{"compound": "CdMgPb2Sb4", "space_group": "I-4, tetragonal", "method": "DFT (PBEsol)", "formation energy [eV/atom]": 0.1}
{"compound": "Br2Cl2CsMgRb", "space_group": "I4mm, tetragonal", "method": "DFT (PBEsol)", "static dielectric constant": 7}
{"compound": "As4Se7Sn", "space_group": "P-3m1, trigonal", "method": "DFT (LDA)", "remark": "doubtful: the gap is so narrow that the bands may be inverted", "mean electron effective mass [m_e]": 0.14}
{"compound": "Ag3FrRb2Sb2", "space_group": "R-3m, rhombohedral", "method": "MS0", "mean electron effective mass [m_e]": 0.34}